compound & space group & method & result \\
\hline
HfRhAl & Pnma & r2SCAN & formation energy -0.91 eV atom⁻¹ \\
lanthanum ruthenium iodide La$_{6}$Ru$_{3}$I$_{2}$ & C2/m, monoclinic & r2SCAN & calculated bandgap 0.00 eV \\